First-principles data

| Compound | Space group | Case | Functional | Remark | Result |
|---|---|---|---|---|---|
| monoclinic ZrO2 | - | Nb atom occupying a Zr lattice site adjacent to a Hf atom occupying a Zr lattice site, charge -1, spin 1, about C1 symmetry, nucleus: Nb with 7 O at 2.11 to 2.28 Å, part of the defect and with the most spin | DFT-HSE06 | - | spin-up minus spin-down electron count in the atom's Voronoi cell 1.470 electrons; site-projected net spin of s character (PAW sphere) 0.009 electrons; PAW-sphere p spin population of the atom 0.013 electrons; d-orbital spin population in the atom's PAW sphere 1.402 electrons |
| cassiterite (SnO2) | - | Au atom occupying a Sn lattice site, charge -1, spin 1, about D2h symmetry, nucleus: Sn with 6 O at 2.02 to 2.08 Å, 3.73 Å from the atom with the most spin, mean of 4 alike | DD-PBE0 on HSE06 geometries | the ground state is unsure | spin-up minus spin-down electron count in the atom's Voronoi cell 0.003 electrons |
| GaN | - | Ge atom occupying a Ga lattice site adjacent to a Cd atom occupying a Ga lattice site, charge +1, spin 1/2, about C1 symmetry, nucleus: Cd with 4 N at 2.13 to 2.27 Å, part of the defect, 2.27 Å from the atom with the most spin | PBEsol on HSE06 geometries | - | spin-up minus spin-down electron count in the atom's Voronoi cell 0.035 electrons |
| zinc-blende GaAs | F-43m | C on As's site next to a vacancy of As, charge +1, spin 1/2, about Cs symmetry, nucleus: Ga with 4 As at 2.45 to 2.48 Å, 4.0 Å from the atom with the most spin, mean of 2 alike | r²SCAN on HSE06 geometries | this charge is never the stable one | spin-up minus spin-down electron count in the atom's Voronoi cell 0.015 electrons |
| HfSiO4 | I41/amd | Al on Si's site next to interstitial H, charge -1, spin 1/2, about C1 symmetry, nucleus: Hf with 8 O at 2.11 to 2.27 Å, 4.17 Å from the atom with the most spin | DD-PBE0 on HSE06 geometries | this charge is never the stable one | spin-up minus spin-down electron count in the atom's Voronoi cell 0.006 electrons |
| diamond (C) | - | substitutional S dopant adjacent to a substitutional Ge dopant, charge -1, spin 1/2, about Cs symmetry, nucleus: C with 4 C at 1.51 to 1.55 Å, 5.3 Å from the atom with the most spin, mean of 2 alike | r²SCAN on HSE06 geometries | - | spin-up minus spin-down electron count in the atom's Voronoi cell 0.011 electrons |
| A-La2O3 | - | H interstitial adjacent to a Hf atom occupying a La lattice site, charge -1, spin 1/2, about Cs symmetry, nucleus: La with 7 O at 2.32 to 2.79 Å, 3.86 Å from the atom with the most spin, mean of 2 alike | DFT-HSE06 | a lower, rearranged state exists; the cell is far too small for this state | spin-up minus spin-down electron count in the atom's Voronoi cell 0.005 electrons; d-orbital spin population in the atom's PAW sphere 0.003 electrons; atomic f spin population ρf (PAW sphere) 0.002 electrons |
| beta-Si3N4 | #176 | Ag atom occupying a Si lattice site, charge -1, spin 1, about Cs symmetry, nucleus: Ag with 4 N at 2.02 to 2.08 Å, part of the defect and with the most spin | r²SCAN on HSE06 geometries | - | spin-up minus spin-down electron count in the atom's Voronoi cell 0.607 electrons |
| monoclinic HfO2 | #14 | F interstitial adjacent to a Nb atom occupying a Hf lattice site, charge +1, spin 1/2, about C1 symmetry, nucleus: Nb with 7 O at 1.90 to 2.28 Å, part of the defect, 3.88 Å from the atom with the most spin | DFT-HSE06 | - | spin-up minus spin-down electron count in the atom's Voronoi cell 0.000 electrons |
| 4H-SiC | P63mc | P on C's site next to Sc on Si's site, 4H polytype, charge +1, spin 1/2, on the quasi-cubic site of C and the quasi-cubic site of Si, about Cs symmetry, nucleus: C with 3 Si at 1.86 to 1.91 Å and 1 Sc at 2.14 Å, with the most spin | r²SCAN on HSE06 geometries | - | spin-up minus spin-down electron count in the atom's Voronoi cell 0.535 electrons |
| sapphire (Al2O3) | - | Be atom occupying an Al lattice site, charge +2, spin 3/2, about C3 symmetry, nucleus: Al with 6 O at 1.85 to 1.97 Å, 1.92 Å from the atom with the most spin, mean of 3 alike | DD-PBE0 on HSE06 geometries | - | spin-up minus spin-down electron count in the atom's Voronoi cell -0.006 electrons |
| zinc-blende InP | F-43m | P on In's site next to Si on In's site, charge +2, spin 1/2, about Cs symmetry, nucleus: In with 4 P at 2.54 to 2.62 Å, 2.62 Å from the atom with the most spin, mean of 2 alike | PBEsol on HSE06 geometries | - | spin-up minus spin-down electron count in the atom's Voronoi cell 0.007 electrons |
| ZnO | - | missing Zn atom adjacent to an Ag atom occupying a Zn lattice site, charge 0, spin 1/2, about Cs symmetry, nucleus: Ag with 4 O at 1.89 to 2.29 Å, part of the defect, 4.58 Å from the atom with the most spin | PBEsol on HSE06 geometries | not a gapped ground state in this method | spin-up minus spin-down electron count in the atom's Voronoi cell -0.003 electrons |
| Si | - | substitutional Se dopant adjacent to a substitutional Pt dopant, charge +1, spin 1/2, about C1 symmetry, nucleus: Se with 3 Si at 2.43 Å and 1 Pt at 2.52 Å, part of the defect, 2.52 Å from the atom with the most spin | DD-PBE0 on HSE06 geometries | sensitive to the k-mesh | spin-up minus spin-down electron count in the atom's Voronoi cell 0.018 electrons |
| zinc-blende SiGe | F-43m | Ag on Si's site, an ordered alloy, charge 0, spin 1/2, about Cs symmetry, nucleus: Si with 4 Ge at 2.40 to 2.42 Å, 2.4 Å from the atom with the most spin, mean of 2 alike | DFT-HSE06 | not the lowest state that a search found; not HSE06's ground state; may be spin-contaminated; sensitive to the k-mesh | spin-up minus spin-down electron count in the atom's Voronoi cell -0.008 electrons; site-projected net spin of s character (PAW sphere) -0.002 electrons; PAW-sphere p spin population of the atom -0.007 electrons; d-orbital spin population in the atom's PAW sphere 0.002 electrons |
| Ge | - | C-vacancy complex, at the measured lattice, charge -2, spin 1, about Cs symmetry, nucleus: Ge with 4 Ge at 2.44 to 2.48 Å, 3.55 Å from the atom with the most spin, mean of 2 alike | r²SCAN on HSE06 geometries | - | spin-up minus spin-down electron count in the atom's Voronoi cell 0.043 electrons |
| HfZrO4 | Pc | Ta on Hf's site next to interstitial H, polar orthorhombic phase, Hf and Zr in alternate (001) planes, charge -1, spin 1/2, about C1 symmetry, nucleus: Ta with 1 H at 1.82 Å and 7 O at 2.01 to 2.75 Å, part of the defect and with the most spin | DFT-HSE06 | - | spin-up minus spin-down electron count in the atom's Voronoi cell 0.667 electrons; site-projected net spin of s character (PAW sphere) 0.111 electrons; d-orbital spin population in the atom's PAW sphere 0.668 electrons; atomic f spin population ρf (PAW sphere) 0.001 electrons |
| AlN | - | Y atom occupying an Al lattice site adjacent to a Li atom occupying an Al lattice site, charge -1, spin 1/2, about Cs symmetry, nucleus: Y with 5 N at 2.15 to 2.70 Å, part of the defect, 2.16 Å from the atom with the most spin | DD-PBE0 on HSE06 geometries | - | spin-up minus spin-down electron count in the atom's Voronoi cell 0.021 electrons |
| sinoite (Si2N2O) | - | N-on-O antisite adjacent to a C atom occupying a N lattice site, charge +1, spin 1/2, about C1 symmetry, nucleus: Si with 1 O at 1.64 Å, 2 N at 1.70 to 1.71 Å and 1 C at 2.02 Å, 3.15 Å from the atom with the most spin | DD-PBE0 on HSE06 geometries | - | spin-up minus spin-down electron count in the atom's Voronoi cell 0.057 electrons |
| GaP | - | H interstitial adjacent to a N atom occupying a P lattice site, charge 0, spin 1/2, about C3v symmetry, nucleus: P with 4 Ga at 2.36 Å, 4.32 Å from the atom with the most spin, mean of 3 alike | DD-PBE0 on HSE06 geometries | - | spin-up minus spin-down electron count in the atom's Voronoi cell 0.000 electrons |
| cubic Y2O3 | Ia-3 | Ca on Y's site next to Ca on Y's site, charge -1, spin 1/2, on the Y site with 6 O at a mean 2.28 Å and the Y site with 6 O at a mean 2.28 Å, about C1 symmetry, nucleus: Y with 6 O at 2.25 to 2.29 Å, 2.29 Å from the atom with the most spin | r²SCAN on HSE06 geometries | this charge is never the stable one | spin-up minus spin-down electron count in the atom's Voronoi cell -0.012 electrons |